Computed values

With transition-state theory on r2SCAN+rVV10 (no better than guessing on published processes), we obtain for the initial uptake of (cyclopentadienyl)tris(dimethylamido)hafnium after the inhibitor 1-octanethiol (100 Pa; a full layer wherever it stays) on pristine Cu(111) compared to a-SiO2 with a surface OH density of 4.1 per nm² (precursor at 10 Pa) (remark: this method missed its lab check on sticking probabilities; first steps on ideal surfaces, not a film's selectivity; one patch of a glass that a learned potential made; the slab has a lower form; this approach missed its lab check on selectivity; uptake on Cu(111) is rough) a log10 of the uptake rate ratio of Cu(111) to SiO2 at 150 °C of -60.8 and a log10 of the uptake rate ratio of Cu(111) to SiO2 at 250 °C of -51.0.